We ran r2SCAN+rVV10 on calcium- and silicon-codoped wurtzite AlN, with 8.33% and 8.33% of cation sites occupied, respectively ((0001) film, -2% biaxial strain, one Al<sub>40</sub>Ca<sub>4</sub>Si<sub>4</sub>N<sub>48</sub> SQS, single-domain) (remark: not checked against measurements) and found that its stress-form piezoelectric constant (e33) is 1.13 C/m², its stress-form piezoelectric constant (e31) is -0.62 C/m², its stress-form piezoelectric constant (e15) is -0.53 C/m² and its effective thin-film piezoelectric coefficient e<sub>31</sub>,f is -0.96 C/m².

We ran harmonic transition-state theory on rev-vdW-DF2 on the surface reaction Ta(CH<sub>3</sub>)<sub>3</sub>Cl<sub>2</sub>_ads + Al_ads → Ta(CH<sub>3</sub>)<sub>3</sub>Cl_ads + AlCl_ads on Al-terminated Al<sub>3</sub>Ta(110) (remark: this method missed its lab check on barriers; an adsorbed state has a lower form, perhaps behind a barrier; the path may rise further; only an estimate, as no saddle converged) and found that its 200 °C forward rate constant per site at unit coverages, log10(k/s⁻¹) is 9.7, its 300 °C forward rate constant per site at unit coverages, log10(k/s⁻¹) is 9.9 and its 400 °C forward rate constant per site at unit coverages, log10(k/s⁻¹) is 10.1.

When the reaction RhCp(CO)2* → RhCp(CO)* + CO* on Rh(111) precovered with 5.1 O per nm² (1.57 nm² cell) is calculated with harmonic transition-state theory on RPBE//rev-vdW-DF2 (remark: the saddle has no imaginary mode on a rigid slab; may be too fast, as any rise to the separated fragments isn't counted), the 200 °C forward rate constant, log10(k/s⁻¹) is 12.2, the 300 °C forward rate constant, log10(k/s⁻¹) is 12.3, the 400 °C forward rate constant, log10(k/s⁻¹) is 12.4 and the decadic logarithm of the reactive sticking coefficient at 300 °C in the absence of blocking by the layer is -0.4.

We ran r2SCAN+rVV10 on the reaction HBr(g) → HBr(surface, split or whole) on originally adsorbate-free amorphous InGaZnO<sub>4</sub> following an uptake of 1.7 HBr per nm² (simulation cell with a 1.16 nm² cross-section parallel to the surface) (remark: not checked against measurements; a rebuilt layer, which a real surface needn't reach; one patch of a glass that a learned potential made) and found that its coverage-averaged reaction energy, 0 → this coverage is -2.59 eV and its mean ΔE<sub>rxn</sub> from 0.9 nm⁻² up to this coverage is -2.34 eV.

We ran r2SCAN+rVV10 on the reaction Br* + H* → HBr(g) (recombinative desorption) at two neighbouring top atoms (Ge-Br and Ge-H) on otherwise H-covered Ge(111) (1.25 nm² cell) (remark: not checked against measurements) and found that its reaction energy ΔE<sub>r</sub> to the isolated products is 2.59 eV.

When the reaction Hf(OiPr)4 → Hf(OiPr)3* + OiPr* (with further changes of bonds; Hf(OiPr)4 = tetraisopropoxohafnium) on clean C54-TiSi<sub>2</sub>(001) (cell footprint 1.57 nm²) is calculated with r2SCAN+rVV10 (remark: this method missed its lab check on barriers; a higher saddle may lie on the way; a lower path may exist; includes a rearrangement of the surface; other bonds change too; the slab has a lower form), the activation barrier from the adsorbed state is 0.82 eV.

We ran HSE06-D3(BJ) on r2SCAN+rVV10 geometries on a 5-layer stack of BN in Ab Bc Cb Ac Ca stacking (bottom-up stacking notation, uppercase anions) (remark: not checked against measurements) and found that its electrostatic potential difference (vacuum above minus vacuum below) is -5.2 mV and its out-of-plane dipole moment per unit area P_2D (positive upward) is -0.046 pC/m.

When Pt<sub>2</sub>SiY [Pnma] (structure relaxed with r2SCAN, axes chosen so that a > b > c) is calculated with r2SCAN + Boltzmann transport with a constant mean free path (remark: this method missed its lab check), the ordinary Hall effect (OHE) coefficient in a weak a-axis magnetic field at 295 K (negative for electrons) is -3.67 ×10⁻¹⁰ m³/C, the normal Hall coefficient at 295 K (low field along b, negative for n-type conduction) is -6.45 ×10⁻¹⁰ m³/C, the ordinary weak-field Hall coefficient at 295 K with the field along the c axis (negative for electron-like carriers) is -4.90 ×10⁻¹⁰ m³/C and the orientationally averaged weak-field ordinary Hall coefficient at 295 K is -5.01 ×10⁻¹⁰ m³/C.

We ran PBEsol on a supported cluster of 3 aluminum atoms on bare β-Si<sub>3</sub>N<sub>4</sub>(0001) (minimum-energy configuration found, non-reacted with the surface) (remark: the same calculation in r2SCAN+rVV10 missed its lab check; the surface is metastable, as it has a lower form) and found that its energy released per atom when isolated adatoms aggregate into the cluster (positive if exothermic) is -0.20 eV, its reaction energy for cluster(N) → cluster(N−1) + isolated adatom, all adsorbed is 0.35 eV, its energy per metal atom referenced to the bulk phase of the metal is -0.86 eV and its per-atom atomisation energy of the adsorbed cluster into gas-phase atoms, leaving the clean slab is 4.67 eV.

We ran HSE06 on r2SCAN+rVV10 geometries on polar orthorhombic HfO<sub>2</sub> (space group 29) with cation-site Er at 6.25% and compensating O vacancies on 1.56% of the O sublattice (σ = 0, Hf<sub>30</sub>Er<sub>2</sub>O<sub>63</sub> SQS (one configuration), homogeneous P reversal through Pbcm, O anions traversing the metal planes) (remark: 4f levels left out) and found that its calculated band gap E<sub>g</sub> (at the transition state) is 4.8 eV.

We ran rev-vdW-DF2 on SiH2OC(CH3)(CHC(CH3)(O)) adsorbed on Si-terminated MnP-type RhSi(011) (axes b < a < c) and found that its d<sub>min</sub>(O–Si), adsorbate O to surface Si is 1.70 Å, its d<sub>min</sub>(C–Si), adsorbate C to surface Si is 1.96 Å, its d<sub>min</sub>(Si–Rh), adsorbate Si to surface Rh is 2.35 Å, its d<sub>min</sub>(H–Rh), adsorbate H to surface Rh is 1.78 Å, its longest carbon-carbon bond length in the adsorbate is 1.52 Å and its longest C-O bond length in the adsorbate is 1.44 Å.

We ran transition-state theory on optB88-vdW//r2SCAN+rVV10 on RuO4 adsorbed on a full inhibitor layer of butanethiol (bound by BuSH → C4H9S* + ½ H2; 5.6 per nm²), less one molecule per cell, on clean TiN(100) surface (cell footprint 1.78 nm²) (remark: not checked against measurements; its electronic state is in doubt; the adsorbed precursor is ionized, so this holds only at about one per cell; the reference layer relaxed to a lower form; with estimated vibrations) and found that its activation energy for molecular desorption from the Arrhenius equation at 250 °C is 0.76 eV, its log10[k<sub>des</sub>,mol (s⁻¹)] at 150 °C is 6.3, its log10[k<sub>des</sub>,mol (s⁻¹)] at 250 °C is 8.1 and its log10[k<sub>des</sub>,mol (s⁻¹)] at 350 °C is 9.2.